DFT results

Q: What does r²SCAN give for Cu2PtSi (Immm)?
A: The EFG tensor eigenvalue V$_{zz}$ for Pt is -23.1 ×10²¹ V/m² and the η$_{Q}$(Pt) is 0.42.

Q: What does r²SCAN give for Sc$_{3}$Au$_{2}$Zn$_{7}$ (R-3m)?
A: The EFG tensor eigenvalue V$_{zz}$ for Au is -5.41 ×10²¹ V/m², the η$_{Q}$(Au) is 0.00, the Au quadrupolar coupling magnitude is 71.6 MHz and the highest Au NQR frequency is 35.8 MHz.

Task: estimate the r²SCAN result for SrRhIr (Imma).
Answer: EFG tensor eigenvalue V$_{zz}$ for Rh -4.36 ×10²¹ V/m²

Task: estimate the r²SCAN result for Fe$_{4}$NiPd$_{2}$Pt$_{2}$ (C2/m).
Answer: EFG tensor eigenvalue V$_{zz}$ for Pt -5.67 ×10²¹ V/m² and η$_{Q}$(Pt) 0.79

Task: estimate the r²SCAN result for Ag$_{4}$Au$_{2}$Sn (C2/m).
Answer: EFG tensor eigenvalue V$_{zz}$ for Au -10.5 ×10²¹ V/m², η$_{Q}$(Au) 0.36, Au quadrupolar coupling magnitude 139 MHz and highest Au NQR frequency 71.1 MHz

Task: estimate the r²SCAN+rVV10 result for SrCaIrSi (R3m).
Answer: EFG tensor eigenvalue V$_{zz}$ for Ir 18.4 ×10²¹ V/m², η$_{Q}$(Ir) 0.00, Ir quadrupolar coupling magnitude 363 MHz and highest Ir NQR frequency 181 MHz

Q: What does r²SCAN give for Y$_{2}$AuZn$_{4}$Al$_{3}$ (P-4m2)?
A: The EFG tensor eigenvalue V$_{zz}$ for Au is -7.24 ×10²¹ V/m², the η$_{Q}$(Au) is 0.00, the Au quadrupolar coupling magnitude is 95.7 MHz and the highest Au NQR frequency is 47.9 MHz.

Q: What does r²SCAN give for NpRhIr$_{2}$B$_{2}$ (Cmmm)?
A: The EFG tensor eigenvalue V$_{zz}$ for B is -0.20 ×10²¹ V/m², the B quadrupolar coupling magnitude is 0.199 MHz and the highest B NQR frequency is 0.106 MHz.

Q: What does r²SCAN give for CuAuSe$_{2}$S$_{2}$ (P2$_{1}$/m)?
A: The EFG tensor eigenvalue V$_{zz}$ for Au is 22.7 ×10²¹ V/m² and the η$_{Q}$(Au) is 0.16.

Task: estimate the r²SCAN+rVV10 result for Sr$_{3}$Ir$_{2}$Sb$_{4}$ (C2/m).
Answer: EFG tensor eigenvalue V$_{zz}$ for Ir -5.17 ×10²¹ V/m², η$_{Q}$(Ir) 0.84, Ir quadrupolar coupling magnitude 102 MHz and highest Ir NQR frequency 56.6 MHz

Task: estimate the r²SCAN result for KHgZnF$_{6}$ (P-31c).
Answer: EFG tensor eigenvalue V$_{zz}$ for Hg 9.36 ×10²¹ V/m² and η$_{Q}$(Hg) 0.00

Q: What does r²SCAN give for LuPt$_{2}$Si (Pnma)?
A: The EFG tensor eigenvalue V$_{zz}$ for Pt is -15.8 ×10²¹ V/m² and the η$_{Q}$(Pt) is 0.38.

Task: estimate the r²SCAN result for Pd2AuSi4 (R-3m).
Answer: EFG tensor eigenvalue V$_{zz}$ for Pd 0.75 ×10²¹ V/m², Pd quadrupolar coupling magnitude 11.9 MHz, highest Pd NQR frequency 3.57 MHz, EFG tensor eigenvalue V$_{zz}$ for Au -14.9 ×10²¹ V/m² and η$_{Q}$(Au) 0.00

Q: What does r²SCAN give for BaPd$_{3}$Au$_{2}$ (P6/mmm)?
A: The EFG tensor eigenvalue V$_{zz}$ for Au is -28.4 ×10²¹ V/m², the η$_{Q}$(Au) is 0.00, the Au quadrupolar coupling magnitude is 376 MHz and the highest Au NQR frequency is 188 MHz.

Task: estimate the r²SCAN result for CaPd$_{3}$Pt$_{2}$ (P6/mmm).
Answer: EFG tensor eigenvalue V$_{zz}$ for Pd -0.58 ×10²¹ V/m² and η$_{Q}$(Pd) 0.52

Task: estimate the r²SCAN result for Ni$_{2}$AuAl (P4/mmm).
Answer: EFG tensor eigenvalue V$_{zz}$ for Au -14.2 ×10²¹ V/m² and η$_{Q}$(Au) 0.00

Task: estimate the r²SCAN result for LaPtAu (C2/m).
Answer: EFG tensor eigenvalue V$_{zz}$ for Au 10.4 ×10²¹ V/m², η$_{Q}$(Au) 0.46, Au quadrupolar coupling magnitude 138 MHz and highest Au NQR frequency 71.5 MHz

Q: What does r²SCAN give for Na$_{4}$Sc$_{3}$PaSe$_{8}$ (R-3m)?
A: The EFG tensor eigenvalue V$_{zz}$ for Sc is -0.48 ×10²¹ V/m², the η$_{Q}$(Sc) is 0.89, the Sc quadrupolar coupling magnitude is 2.53 MHz and the highest Sc NQR frequency is 0.495 MHz.

Task: estimate the r²SCAN result for NiPdPt (Cmcm).
Answer: EFG tensor eigenvalue V$_{zz}$ for Pt -8.80 ×10²¹ V/m² and η$_{Q}$(Pt) 0.23

Task: estimate the r²SCAN+rVV10 result for K$_{3}$Au$_{3}$Bi$_{2}$ (R-3m).
Answer: EFG tensor eigenvalue V$_{zz}$ for Au -33.0 ×10²¹ V/m², η$_{Q}$(Au) 0.36, Au quadrupolar coupling magnitude 437 MHz and highest Au NQR frequency 223 MHz

Q: What does r²SCAN give for Hf$_{2}$Pt$_{3}$Au$_{3}$ (R32)?
A: The EFG tensor eigenvalue V$_{zz}$ for Au is -26.2 ×10²¹ V/m², the η$_{Q}$(Au) is 0.73, the Au quadrupolar coupling magnitude is 346 MHz and the highest Au NQR frequency is 188 MHz.

Task: estimate the r²SCAN result for Ba$_{2}$Ni$_{2}$Au (Immm).
Answer: EFG tensor eigenvalue V$_{zz}$ for Au -35.6 ×10²¹ V/m², η$_{Q}$(Au) 0.69, Au quadrupolar coupling magnitude 471 MHz and highest Au NQR frequency 254 MHz

Q: What does r²SCAN+U+rVV10 give for Tl2CrCl3F (Cmmm)?
A: The EFG tensor eigenvalue V$_{zz}$ for Tl is 1.59 ×10²¹ V/m², the η$_{Q}$(Tl) is 0.24, the EFG tensor eigenvalue V$_{zz}$ for Cr is 6.07 ×10²¹ V/m², the η$_{Q}$(Cr) is 0.70, the Cr quadrupolar coupling magnitude is 22.0 MHz and the highest Cr NQR frequency is 11.9 MHz.

Q: What does r²SCAN give for Ca2Ag2IrO6 (C2/m)?
A: The EFG tensor eigenvalue V$_{zz}$ for Ir is -28.9 ×10²¹ V/m², the η$_{Q}$(Ir) is 0.21, the Ir quadrupolar coupling magnitude is 571 MHz and the highest Ir NQR frequency is 287 MHz.